Computed values

3C-SiC, substitutional iron on the silicon site, 3C polytype, charge +1, spin 1/2, about D2d symmetry, nucleus: Si with 4 C at 1.88 to 1.92 Å, 3.09 Å from the atom with the most spin, mean of 4 alike by r2SCAN on HSE06 geometries (remark: the ground state is unsure; may be spin-contaminated; the isotropic part lacks core polarization) -> A_iso(²⁹Si) -26.4 MHz, axial component b of the ²⁹Si hyperfine tensor (A∥ = a + 2b) -2.85 MHz
c-Si, interstitial chromium neighboring a substitutional gallium dopant, charge 0, spin 5/2, about C3v symmetry, nucleus: Si with 4 Si at 2.35 to 2.42 Å and 1 Cr at 2.76 Å, 2.76 Å from the atom with the most spin, mean of 3 alike by PBEsol on HSE06 geometries (remark: the isotropic part lacks core polarization) -> A_iso(²⁹Si) 2.17 MHz, axial component b of the ²⁹Si hyperfine tensor (A∥ = a + 2b) -1.52 MHz